Calculated properties

With PBE, we obtain for Nb₅Si₃ (pentaniobium trisilicide) in I4/mcm, tetragonal a D(E) averaged from about 0.4 eV below to about 0.4 eV above EF of 0.421 states/eV per atom. Experimentally, unstrained In2Ge2O7 (C2/m) has a band gap of 4.43 eV. With HSEsol, we obtain for monoclinic indium germanate ([001] axis strained uniaxially by -1.2%) a calculated band gap Eg of 3.7 eV.